Computed values

Q: What does HSE06 on r2SCAN geometries give for an O atom (bonded to 1 In and 2 Zn; 3.13 Å from the defect) at interstitial H (charge -1; as H on metal; nearest metals Zn at 1.8 Å, In at 2.0 Å, Zn at 2.0 Å, Ga at 3.1 Å and Zn at 3.6 Å) in a-In–Ga–Zn–O with cation ratio In:Ga:Zn = 1:3:2 (remark: such values missed their lab check; a learned potential made the glass; usually not the lowest form at this charge; includes a lasting rearrangement of the glass)?
A: The oxygen-17 quadrupolar coupling C_Q is 6.34 MHz.

Q: What does rev-vdW-DF2//r2SCAN+rVV10 give for the etch step *Ga + *OH + HCl(g) + H2O(g) → *Ga-Cl + H2O(g) + H2O(g) (HCl turning OH into H2O, with H2O as the proton's relay) on GaN(0001) surface with 3/4 ML OH and 1/4 ML H2O atop the surface Ga atoms (surface unit cell of 1.05 nm²) (remark: not checked against measurements; the polar slab has an unscreened field; the surface is metastable, as it has a lower form)?
A: The ΔEco-ads of the two molecules prior to reaction (negative means binding) is -1.02 eV, the E_rxn, isolated reactants to isolated products is -0.53 eV, the ΔE_rxn (separated reactants → separated products, most favourable site found) is -0.57 eV, the ΔE from separated reactants to adsorbed products, prior to desorption is -0.86 eV and the co-desorption energy of the two gaseous products is 0.33 eV.

Task: estimate the PBEsol (partly with r2SCAN force constants) + T-matrix and Boltzmann transport result for Fe on Zn's site in ZnInGaO4 (R3m) (ordered model, charge +2, 4 unpaired electrons, no free-carrier scattering, 1e20 defects/cm³) (remark: the same calculation in r2SCAN missed its lab check on dopants that give free carriers; the defect's scattering is probably a little low; leaves out scattering by the defect's spin or reorientation; the real, disordered material conducts heat much less well).
Answer: average phonon-defect relaxation rate 1/τ at 0.5 THz, force-constant change only 0.027 ns⁻¹ and average phonon-defect relaxation rate 1/τ at 1 THz, force-constant change only 0.49 ns⁻¹

Task: estimate the RPBE ΔSCF on r2SCAN+rVV10 geometries result for a surface Co atom (bonded to 9 Co, and to C of the adsorbate; 0.1 Å above the adsorbate-free surface's top heavy atom; one of 3 alike) beside reacted ZnMe2 (split into CH3Zn (on Co) and CH3 (on Co)) on bare Co(0001) (coverage 1.19 per nm²) (remark: its lab check passed, but had no case like this; other products may be lower; about the mean of a spin-split line).
Answer: cobalt 2p3/2 core-electron binding energy shift (ΔCEBE) from the same level in the substrate -0.12 eV